Calculated properties

* one Cs atom on free-standing graphene with a divacancy: RPBE on r2SCAN+rVV10 geometries (remark: not checked against measurements) trans-sheet penetration energy barrier measured from the as-landed position 8.33 eV
* one Pt atom on substrate-free monolayer 1H-WSe₂ with an isolated O_Se point defect in the top Se sublayer: r2SCAN+rVV10 (remark: not checked against measurements) top-to-bottom penetration barrier (E_b) from the as-landed adsorbed state 2.24 eV, through-sheet diffusion barrier from below, starting at the landing site 2.47 eV
* one Nb atom on free-standing pristine monolayer 1H-WSe2: HSE06+rVV10 on r2SCAN+rVV10 geometries (remark: not checked against measurements; a trap on the path costs more to leave; assumes that the spin changes freely) trans-sheet penetration energy barrier measured from the as-landed position 0.89 eV
* one Al atom on substrate-free monolayer 1H-WSe₂ with an isolated O_Se point defect in the top Se sublayer: rev-vdW-DF2 on r2SCAN+rVV10 geometries (remark: not checked against measurements) top-to-bottom penetration barrier (E_b) from the as-landed adsorbed state 3.34 eV, through-sheet diffusion barrier from below, starting at the landing site 2.53 eV
* one Zr atom on a perfect, vacancy-free 1T-PtS₂ ML sheet (freestanding): HSE06+rVV10 on r2SCAN+rVV10 geometries (remark: not checked against measurements; a trap on the path costs more to leave) trans-sheet penetration energy barrier measured from the as-landed position 0.85 eV
* single Cs atom on freestanding pristine monolayer 1H-MoTe₂: HSE06+rVV10 on r2SCAN+rVV10 geometries (remark: not checked against measurements) trans-sheet penetration energy barrier measured from the as-landed position 6.67 eV, trans-sheet penetration energy barrier measured from the deepest adsorption or binding site 6.71 eV
* one Bi atom on free-standing graphene with a divacancy whose 4 rim atoms are replaced by N and O in turn: rev-vdW-DF2 on r2SCAN+rVV10 geometries (remark: not checked against measurements; the highest hop lies on one face, not in the crossing) trans-sheet penetration energy barrier measured from the as-landed position 1.33 eV
* one Li atom on substrate-free monolayer 1H-MoSe₂ with an isolated O_Se point defect in the top Se sublayer: RPBE on r2SCAN+rVV10 geometries (remark: not checked against measurements) top-to-bottom penetration barrier (E_b) from the as-landed adsorbed state 3.70 eV, through-sheet diffusion barrier from below, starting at the landing site 3.21 eV
* one W atom on free-standing monolayer 1H-MoTe2 with two Te vacancies, one in each face and as close as they can be: RPBE on r2SCAN+rVV10 geometries (remark: not checked against measurements; the top is a crossing of two electronic states; leaving the opening costs more) trans-sheet penetration energy barrier measured from the as-landed position 0.90 eV
* one Na atom on a perfect, vacancy-free 1T-PtS₂ ML sheet (freestanding): rev-vdW-DF2 on r2SCAN+rVV10 geometries (remark: not checked against measurements) trans-sheet penetration energy barrier measured from the as-landed position 4.61 eV
* one Li atom on suspended graphene with a C mono-vacancy under 2% tensile biaxial strain: r2SCAN+rVV10 (remark: not checked against measurements) trans-sheet penetration energy barrier measured from the as-landed position 2.39 eV
* one molybdenum atom on free-standing graphene with a six-atom hole (one ring) whose 6 rim atoms are replaced by oxygen: r2SCAN+rVV10 (remark: not checked against measurements) trans-sheet penetration energy barrier measured from the as-landed position 0.10 eV, trans-sheet penetration energy barrier measured from the deepest adsorption or binding site 1.78 eV
* one Ni atom on free-standing pristine monolayer 1H-MoTe2: HSE06+rVV10 on r2SCAN+rVV10 geometries (remark: not checked against measurements) trans-sheet penetration energy barrier measured from the as-landed position 0.28 eV
* one Pd atom adsorbed on 2% biaxially tensile-strained free-standing pristine monolayer 1H-MoS₂: rev-vdW-DF2 on r2SCAN+rVV10 geometries (remark: not checked against measurements) trans-sheet penetration energy barrier measured from the as-landed position 4.21 eV
* one Li atom on free-standing monolayer h-BN with a single B vacancy: RPBE on r2SCAN+rVV10 geometries (remark: not checked against measurements; leaving the opening costs more) trans-sheet penetration energy barrier measured from the as-landed position 1.45 eV
* one Zn atom on freestanding single-layer h-BN with an isolated B monovacancy: r2SCAN+rVV10 (remark: not checked against measurements; leaving the opening costs more) trans-sheet penetration energy barrier measured from the as-landed position 0.60 eV